{"compound": "monoclinic AuSc2Si2", "space_group": "C2/m", "method": "r2SCAN meta-GGA", "Bader volume averaged over Sc sites [Å^3]": 11.7, "Bader volume averaged over Au sites [Å^3]": 24.3, "Bader volume averaged over Si sites [Å^3]": 20.7}
{"compound": "trigonal CuFeCs2H6", "space_group": "P-3m1", "method": "r2SCAN meta-GGA", "volume per atom [Å³ per atom]": 16}
{"compound": "molysite (iron trichloride)", "space_group": "R-3", "method": "r2SCAN+U+rVV10", "electron density-of-states effective mass [mₑ]": 22, "NC (300 K) [per cm³]": 2.5e+21, "splitting between the lowest CB and the next like-spin CB [eV]": 0.00, "effective mass of holes [mₑ]": 5.4, "hole density-of-states effective mass [mₑ]": 11, "effective density of states in the valence band at room temperature [per cm³]": 8.8e+20}
{"compound": "orthorhombic AlHgLi2F8", "space_group": "Cmmm", "method": "r2SCAN meta-GGA", "total magnetic moment per atom [μB per atom]": 0.0}
{"compound": "Ti3VIn2N2", "space_group": "P3m1", "method": "r2SCAN meta-GGA", "maximum sphere-projected spin moment [μ_B]": 1.01}
{"compound": "triclinic Na2CoC2O6", "space_group": "P-1", "method": "r2SCAN+U", "effective mass of holes at 8° to the b-axis [mₑ]": 2.7, "hole effective mass at 20° from the normal to the bc plane [mₑ]": 3.3, "m* of holes at 5° from the normal to (001) [mₑ]": 10}
{"compound": "triclinic C8H8O4Zn", "space_group": "P-1", "method": "r2SCAN+rVV10", "44 component of the elastic stiffness tensor in Voigt notation [GPa]": 7.3, "55 component of the elastic stiffness tensor in Voigt notation [GPa]": 11.2, "66 component of the elastic stiffness tensor in Voigt notation [GPa]": 11.7, "14 component of the elastic stiffness tensor in Voigt notation [GPa]": 1.8, "15 component of the elastic stiffness tensor in Voigt notation [GPa]": 1.2, "16 component of the elastic stiffness tensor in Voigt notation [GPa]": 5.8}
{"compound": "monoclinic RuNiCr", "space_group": "P21/m", "method": "r2SCAN meta-GGA", "magnitude of CQ(Ni) [MHz]": 6.40, "highest NQR transition frequency for Ni [MHz]": 3.22, "Vzz at the Ru nucleus [×10²¹ V/m²]": 1.87, "η of the EFG at Ru": 0.19, "magnitude of CQ(Ru) [MHz]": 20.8, "highest NQR transition frequency for Ru [MHz]": 6.20}
{"compound": "tetragonal Zn3AgPt12", "space_group": "P4/mmm", "method": "r2SCAN meta-GGA", "electron occupation of the 5d subshell per platinum atom": 9.0, "DOS-weighted average of E − EF over occupied Pt 5d states [eV]": -3.30, "electron occupation of the 4d subshell per silver atom": 9.8, "DOS-weighted average of E − EF over occupied Ag 4d states [eV]": -4.64, "electron occupation of the 3d subshell per zinc atom": 10, "DOS-weighted average of E − EF over occupied Zn 3d states [eV]": -7.20}
{"compound": "UCl3·6H2O", "space_group": "P2/c", "method": "r2SCAN+rVV10", "volume per atom [Å³ per atom]": 11}
{"compound": "Tl3OsF8", "space_group": "P63mc", "method": "r2SCAN meta-GGA", "total magnetic moment per atom [μB per atom]": 0.0}
{"compound": "orthorhombic Ga3ZnZr2", "space_group": "Fmmm", "method": "r2SCAN meta-GGA", "ε″ (interband, 0.5 eV)": 35, "ε″ (interband, 0.75 eV)": 27, "ε″ (interband, 1 eV)": 24, "ε″ (interband, 1.25 eV)": 22, "ε″ (interband, 1.5 eV)": 21, "ε″ (interband, 2 eV)": 18}
{"compound": "monoclinic ScLiGe2O6", "space_group": "P21/c", "method": "r2SCAN meta-GGA", "electron occupation of the 3d subshell per scandium atom": 1.2, "centre of gravity of the occupied Sc 3d states with respect to the top of the valence band [eV]": -2.42, "electron occupation of the 4s subshell per germanium atom": 0.5, "centre of gravity of the occupied Ge 4s states with respect to the top of the valence band [eV]": -6.93, "electron occupation of the 4p subshell per germanium atom": 1.0, "centre of gravity of the occupied Ge 4p states with respect to the top of the valence band [eV]": -3.77}
{"compound": "monoclinic diyttrium tritelluride", "space_group": "P21/m", "method": "r2SCAN+rVV10", "E above hull [meV atom⁻¹]": 46, "cohesive energy per atom [eV per atom]": 4.88, "density [g/cm^3]": 5.31, "ΔEf with SOC [eV per atom]": -1.630}
{"compound": "triclinic C13H21NO2", "space_group": "P-1", "method": "r2SCAN+rVV10", "shear modulus μ [GPa]": 5.9, "E-modulus [GPa]": 15.3, "Poisson's ratio": 0.29, "density [g/cm^3]": 1.24, "bulk modulus [GPa]": 11.0, "universal anisotropic index": 2.8}
{"compound": "tetragonal Zn6PdBa", "space_group": "P4/mmm", "method": "r2SCAN meta-GGA", "unscreened Drude plasma frequency ħω_p [eV]": 5.20, "minimum unscreened ħω_p over polarizations [eV]": 4.18, "lowest plasmon energy [eV]": 10.56, "plasmonic FOM (−Re ε/Im ε) at 633 nm": 1.2, "solar absorptivity of the opaque material [%]": 26, "visible light transmittance of a 10 nm film [%]": 27}
{"compound": "rhombohedral InPd4Mn2Sb", "space_group": "R-3m", "method": "r2SCAN meta-GGA", "11 component of the elastic stiffness tensor in Voigt notation [GPa]": 205, "12 component of the elastic stiffness tensor in Voigt notation [GPa]": 111, "13 component of the elastic stiffness tensor in Voigt notation [GPa]": 90.4, "33 component of the elastic stiffness tensor in Voigt notation [GPa]": 224, "44 component of the elastic stiffness tensor in Voigt notation [GPa]": 26.4, "14 component of the elastic stiffness tensor in Voigt notation [GPa]": -27.6}
{"compound": "monoclinic Th2TlCs3Te6", "space_group": "C2/m", "method": "r2SCAN+rVV10 shifted to the HSE06 gap", "refractive index (589 nm, 31° from c)": 2.64, "index of refraction along b at a wavelength of 589 nm": 3.01, "real part of the refractive index at 589 nm with the electric field 49° off the a axis": 3.28}
{"compound": "Th2N2S", "space_group": "P-3m1", "method": "r2SCAN meta-GGA", "Bader volume averaged over Th sites [Å^3]": 19.7, "Bader volume averaged over N sites [Å^3]": 15.4, "Bader volume averaged over S sites [Å^3]": 27.1}
{"compound": "tetragonal ZnPt4La2Si3", "space_group": "P-4m2", "method": "r2SCAN meta-GGA", "electron occupation of the 5d subshell per lanthanum atom": 2.2, "DOS-weighted average of E − EF over occupied La 5d states [eV]": -2.96, "electron occupation of the 4f subshell per lanthanum atom": 0.2, "DOS-weighted average of E − EF over occupied La 4f states [eV]": -2.34, "electron occupation of the 5d subshell per platinum atom": 9.0, "DOS-weighted average of E − EF over occupied Pt 5d states [eV]": -4.02}
{"compound": "orthorhombic ScZnRbTe3", "space_group": "Cmcm", "method": "r2SCAN+rVV10", "average net Bader charge per Rb atom [e]": 0.80, "average net Bader charge per Zn atom [e]": 0.52, "average net Bader charge per Sc atom [e]": 1.72, "average net Bader charge per Te atom [e]": -1.01}
{"compound": "Ba2Ag2Au", "space_group": "Amm2", "method": "r2SCAN meta-GGA", "enthalpy of formation [eV per atom]": -0.4}
{"compound": "Y(OH)3", "space_group": "R-3", "method": "r2SCAN meta-GGA", "electron effective mass [mₑ]": 0.54}
{"compound": "hexagonal ZnNi4Y", "space_group": "P-6m2", "method": "r2SCAN meta-GGA", "bulk modulus [GPa]": 149}